Calculated properties

formula	case	method	remark	base-10 logarithm of the per-site net rate in s⁻¹ at 250 °C, assuming no competing reactions	base-10 logarithm of the per-site net rate in s⁻¹ at 400 °C, assuming no competing reactions	base-10 logarithm of the per-site net rate in s⁻¹ at 550 °C, assuming no competing reactions
O-terminated TiN(111) with 1 ML O on the sites of the next N layer and H on 1/3 of the O atoms	reaction O-H* + MoO2Cl2 → O-MoO2Cl* + HCl at a full inhibitor layer of trimethoxy(propyl)silane (bound by Si(nPr)(OMe)3 + H* → SiC5H13O2* + CH4O; 1.8 per nm²), less one molecule per cell,, 1.62 nm² periodic slab, gas held at 10 Pa	transition-state theory on optB88-vdW//r²SCAN+rVV10	not checked against measurements; from a constrained structure, not a true saddle; the products lie above the transition state; with estimated vibrations	4.2	4.1	3.7